Simulation summary

- amorphous SiO2 with 4.1 OH per nm², band of the C-C stretch of CH3 bonded to C (mixed with the N-C stretch of CH3 bonded to N; N-C stretch of CH2 bonded to C and N; the higher in wavenumber of 2 such; one mode per cell) at the reacting site after the step O-H* + (O)2Hf(NEtMe)2* → (O)3Hf(NEtMe)* + HNEtMe (earlier: Hf(NEtMe)4 binds at O-H and loses NEtMe as HNEtMe, then the grafted group loses NEtMe as HNEtMe to another O-H), 1.5 nm² cell: DFT-PBEsol (remark: not checked against measurements; one small patch, and a learned potential made the glass; the product may have lower forms) infrared intensity (per cell, field normal to the surface) 87 km/mol